Relaxed structures from a DFT study of the reaction SiH3(NSi2H6) → SiH3* + NSi2H6* (dissociative adsorption) on bare monoclinic HfO2(-111)

They can include metastable forms, forms that only their symmetry keeps from distorting, and reference structures, such as a clean host or a free molecule. Many lattices were held, and may come from another functional. Learned potentials proposed many of the starting structures, and made any amorphous part.

A slab (9 H, 36 Hf, 1 N, 72 O and 3 Si atoms), relaxed in r2SCAN+rVV10 with the first 36 atoms held:
121
Lattice="11.8704 0 0 -4.9449 11.0328 0 0 0 27.5" pbc="T T F"
O 7.925 3.174 6
O 2.319 6.852 6
O -3.286 10.529 6
O 10.59 0.415 6.448
O 4.985 4.093 6.448
O -0.62 7.771 6.448
O 4.385 0.5 6.553
O -1.22 4.177 6.553
O 5.045 7.855 6.553
O 8.164 0.628 6.949
Hf 9.442 2.306 6.904
O 2.559 4.306 6.949
Hf 3.837 5.984 6.904
O -3.046 7.983 6.949
Hf -1.768 9.662 6.904
O 1.771 1.988 7.136
O 8.036 5.665 7.136
O 2.431 9.343 7.136
Hf 3.791 2.556 7.16
Hf -1.815 6.234 7.16
Hf 4.451 9.911 7.16
Hf 6.25 0.095 7.445
Hf 0.579 0.316 7.425
Hf 0.645 3.773 7.445
Hf 6.844 3.994 7.425
Hf 6.91 7.45 7.445
Hf 1.239 7.671 7.425
O 5.826 2.099 7.943
O 0.221 5.776 7.943
O 6.486 9.454 7.943
O -0.571 2.208 8.154
O 5.695 5.886 8.154
O 0.089 9.564 8.154
O 8.513 3.061 8.492
O 2.908 6.738 8.492
O -2.697 10.416 8.492
O 3.736 2.883 9.133
O -1.868 6.582 9.131
O 4.403 10.258 9.122
O 6.627 0.185 9.504
O 1.034 3.862 9.496
O 7.301 7.534 9.498
O 0.227 0.261 9.734
O 6.497 3.945 9.726
O 0.887 7.627 9.734
Hf 5.482 2.032 10.038
Hf -0.123 5.709 10.028
Hf 6.154 9.377 10.032
O 4.215 0.429 10.241
O -1.398 4.113 10.161
O 4.88 7.78 10.175
Hf -0.283 2.251 10.261
Hf 5.985 5.924 10.271
Hf 0.364 9.611 10.312
Hf 8.54 3.546 10.498
Hf 2.938 7.2 10.467
Hf -2.68 10.874 10.509
O 9.652 1.679 10.589
O 4.039 5.355 10.56
O -1.571 9.027 10.574
Hf 8.379 0.097 10.717
Hf 2.773 3.764 10.743
Hf -2.843 7.437 10.754
O 1.76 1.834 11.039
O 8.025 5.518 11.048
O 2.445 9.19 11.011
O 7.224 1.927 11.273
O 1.62 5.611 11.264
O -3.989 9.268 11.287
O 4.535 2.921 11.645
O -1.099 6.553 11.642
O 5.137 10.203 11.618
O -0.251 2.819 12.243
O 6.008 6.407 12.283
O 0.438 10.017 12.343
O 8.822 3.572 12.617
O 3.232 7.264 12.589
O -2.362 10.895 12.645
O 2.423 3.719 12.809
O -3.191 7.36 12.843
O 3.084 11.029 12.807
Hf 2.162 9.07 13.174
Hf 1.374 1.802 13.27
Hf 7.6 1.996 13.326
Hf 7.683 5.457 13.34
Hf 2.003 5.689 13.324
O 0.17 0.142 13.391
Hf -3.593 9.36 13.38
Hf 4.465 3.254 13.634
O 6.492 3.776 13.639
Hf -1.131 6.905 13.612
O 0.898 7.481 13.582
Hf 5.125 10.597 13.578
O 5.701 1.422 13.867
Hf -1.195 3.494 13.859
O 0.111 5.162 13.879
Hf 5.096 7.161 13.881
O 6.368 8.862 13.889
Hf -0.625 10.882 13.942
O 3.238 1.726 14.13
O -1.651 8.897 14.148
O 9.469 1.597 14.198
O 3.875 5.307 14.206
O -2.333 5.356 14.315
O 3.941 9.033 14.273
O 0.304 2.565 14.74
O 6.606 6.281 14.773
O 1.156 9.841 14.849
H -3.466 10.317 15.436
N 3.95 0.001 16.097
H 4.51 2.665 16.113
H 2.202 7.946 16.161
Si 1.085 8.936 16.226
H -0.161 8.129 16.312
Si -2.469 10.368 16.602
Si 4.692 1.347 16.85
H 6.166 1.191 16.92
H -2.419 8.961 17.061
H 1.275 9.734 17.454
H 1.754 0.166 17.599
H 4.155 1.589 18.213

A slab (9 H, 36 Hf, 1 N, 72 O and 3 Si atoms), relaxed in r2SCAN+rVV10 with the first 36 atoms held:
121
Lattice="11.8704 0 0 -4.9449 11.0328 0 0 0 27.5" pbc="T T F"
O 7.924 3.174 6
O 2.319 6.852 6
O -3.286 10.529 6
O 10.59 0.416 6.448
O 4.985 4.093 6.448
O -0.62 7.771 6.448
O 4.385 0.5 6.553
O -1.22 4.177 6.553
O 5.045 7.855 6.553
O 8.164 0.628 6.949
Hf 9.442 2.306 6.904
O 2.559 4.306 6.949
Hf 3.837 5.984 6.904
O -3.046 7.983 6.949
Hf -1.768 9.662 6.904
O 1.771 1.988 7.136
O 8.036 5.665 7.136
O 2.431 9.343 7.136
Hf 3.79 2.556 7.16
Hf -1.815 6.234 7.16
Hf 4.451 9.911 7.16
Hf 6.25 0.095 7.445
Hf 0.579 0.316 7.425
Hf 0.645 3.773 7.445
Hf 6.844 3.994 7.425
Hf 6.91 7.45 7.445
Hf 1.239 7.671 7.425
O 5.826 2.098 7.943
O 0.221 5.776 7.943
O 6.486 9.454 7.943
O -0.571 2.208 8.154
O 5.695 5.886 8.154
O 0.09 9.564 8.154
O 8.513 3.06 8.492
O 2.908 6.738 8.492
O -2.697 10.416 8.492
O 3.731 2.867 9.132
O -1.871 6.572 9.131
O 4.396 10.241 9.127
O 6.627 0.179 9.505
O 1.03 3.856 9.496
O 7.296 7.535 9.5
O 0.228 0.26 9.727
O 6.494 3.939 9.725
O 0.89 7.629 9.733
Hf 5.486 2.024 10.031
Hf -0.122 5.708 10.025
Hf 6.154 9.379 10.033
O -1.388 4.11 10.197
O 4.885 7.781 10.211
O 4.221 0.424 10.262
Hf -0.284 2.241 10.266
Hf 5.984 5.914 10.271
Hf 0.364 9.607 10.327
Hf 8.538 3.54 10.499
O 4.029 5.349 10.545
Hf 2.936 7.2 10.471
Hf -2.68 10.874 10.51
O 9.641 1.678 10.562
O -1.576 9.028 10.568
Hf 8.377 0.093 10.726
Hf 2.765 3.757 10.735
Hf -2.846 7.436 10.753
O 1.758 1.826 11.047
O 8.028 5.514 11.04
O 2.439 9.187 11.038
O 7.22 1.92 11.274
O 1.617 5.61 11.262
O -3.985 9.28 11.285
O 4.535 2.923 11.629
O -1.085 6.575 11.629
O 5.167 10.257 11.616
O -0.278 2.711 12.271
O 5.978 6.32 12.287
O 0.409 9.967 12.369
O 8.81 3.56 12.617
O 3.208 7.255 12.595
O -2.382 10.917 12.673
O 2.416 3.699 12.797
O -3.207 7.333 12.833
O 3.082 11.018 12.813
Hf 2.125 9.063 13.213
Hf 1.377 1.787 13.317
Hf 7.592 1.985 13.33
Hf 7.679 5.447 13.347
Hf 2 5.673 13.323
Hf -3.594 9.337 13.386
O 0.202 0.101 13.595
Hf 4.474 3.257 13.597
Hf -1.127 6.872 13.598
Hf 5.122 10.568 13.586
O 6.496 3.768 13.678
O 0.918 7.455 13.717
O 6.322 8.808 13.727
O 5.681 1.434 13.845
O 0.095 5.123 13.792
Hf -1.211 3.464 13.866
Hf 5.083 7.14 13.865
Hf -0.654 10.891 13.98
O -1.621 8.858 14.065
O 9.456 1.588 14.212
O 3.251 1.769 14.217
O 3.863 5.283 14.21
O -2.332 5.339 14.321
O 3.924 9.022 14.29
O 0.308 2.591 14.762
O 6.604 6.295 14.774
O 1.161 9.956 14.871
H -3.679 9.342 15.538
N -1.419 10.75 15.986
Si -2.45 9.484 16.452
Si 1.385 9.713 16.491
H 4.617 2.062 16.568
H -1.928 8.105 16.591
H 2.758 9.187 16.692
H 2.24 1.883 16.941
Si 3.522 1.138 16.984
H 0.44 8.708 17.031
H 1.266 10.991 17.23
H -3.139 9.839 17.725
H 3.795 0.772 18.4
